Simulation summary

Formula; Symmetry; Case; Theory; Result
GeSc2Se2Te2; I-4m2, tetragonal; ε_[100] = +0.75%, uniaxial; r2SCAN; electron band mass 0.39 m_0
HfMg4N4; P-43m, cubic; -; PBE; "lowest optical-branch frequency at the BZ center (negative for an imaginary mode) 194.0 cm^-1; mean clamped-ion dielectric constant 5.583; n∞ (orientational average) 2.363; extraordinary minus ordinary refractive index 0.000"